Calculated properties

CH2* → CH* + H* on the Si-terminated Mo5Si3(110) surface; rev-vdW-DF2 (remark: this method missed its lab check); activation barrier from the adsorbed reactant 0.59 eV
gas-phase dissociation ZrCl4(OMe2) → ZrCl3(OMe2) + Cl; B2GP-PLYP-D3(BJ)//ωB97X-D3(BJ) (remark: not checked against measurements); bond dissociation energy at 0 K 4.78 eV
hydrogen-terminated Si0.5Ge0.5(100) (2×1 reconstruction, one hydrogen atom at each end of every dimer), band of the bend of SiH bonded to three Ge (2 modes per cell) at the reacting site after the step Si-H* + Hf(NMe2)4 → Si-Hf(NMe2)3* + HNMe2, 1.2 nm² surface cell; rev-vdW-DF2 (remark: not checked against measurements; one random arrangement of the alloy; the product may have lower forms); infrared intensity (per cell, field normal to the surface) 0.3 km/mol
amorphous 4:2:3 indium-gallium-zinc oxide, Zn atom (with a share of the trapped electrons; neighbours O at 1.94, 2.11 and 2.11 Å; nearest metal Ga at 2.46 Å; 4.82 Å from the defect) at interstitial H (charge -1; as a hydroxyl; nearest metals In at 2.3 Å, In at 2.5 Å, Zn at 2.5 Å, In at 2.6 Å and In at 2.8 Å); r²SCAN (remark: a learned potential made the glass; metals trap two of the electrons, and in HSE06 such forms are almost never as stable as charge +1); gain of s electrons in the atom's sphere (relative to the same atom without the defect) 0.07
P21/c phase of ZrO2, film constrained in plane to the (101) net of the polar phase, biaxially strained by -2%, in its own energetically favored orientation; PBEsol (remark: not checked against measurements; the monoclinic phase is strongly distorted); mean static permittivity (at fixed strain) 27.8; static permittivity normal to the film (at fixed strain, with its long axis at about 45° to the film's normal, its twofold axis in the film's plane and the normal within its acute angle) 24.5; mean optical permittivity 5.30; lowest principal static permittivity (at fixed strain) 18.3; middle principal static permittivity (at fixed strain) 25.0; highest principal static permittivity (at fixed strain) 40.2
gas-phase dissociative ionization e⁻ + AlHPh → AlH⁺ + Ph + 2 e⁻; CCSD(T)//ωB97X-D3(BJ) (remark: not checked against measurements); thermochemical threshold energy at 0 K 10.69 eV
dried amorphous SiO2, with strained, exposed Si and 1.4 free OH per nm², N atom (bonded to 2 N) of intact adsorbed benzotriazole, coverage 0.69 per nm²; r2SCAN ΔSCF on r2SCAN+rVV10 geometries (remark: not checked against measurements; one small patch, and a learned potential made the glass; the surface is metastable, as it has a lower form); initial-state part of the N 1s shift (relative to N bonded to 2 N in gaseous benzotriazole) 2.60 eV
wurtzite-type Al0.75Sc0.25N doped with silicon on 2.08% of the cation sites and carbon on 2.08% of the anion sites, stress-free, Al35Sc12SiCN47 SQS supercell, one configuration; r2SCAN+rVV10; effective coordination number of Al 4.0; mean bond length of Al 1.904 Å; effective coordination number of Sc 4.0; mean bond length of Sc 2.074 Å; effective coordination number of Si 4.0; mean bond length of Si 1.808 Å